[r2SCANh] montroydite (HgO) in Pnma: static dielectric constant κ = 8.9; vs experiment: static permittivity 12.6 (298 K, red form, at 100 kHz)
[BSE on r2SCAN] C-type Ho2O3: X-ray linear dichroism (XLD) at the oxygen K edge = 0.00 Mb, redshift of the first oxygen K-edge peak from the conduction band onset by the Bethe-Salpeter equation = 0.1 eV
[r2SCAN] Tb-Pt-Sn compound TbPt2Sn in P63/mmc, no. 194 (remark: 4f moments left out): total magnetic moment per atom = 0.00 μ_B/atom
[r2SCAN] Ca4SiO6 in R-3c, no. 167, (01-12) slab: surface energy per unit area = 1.14 J/m²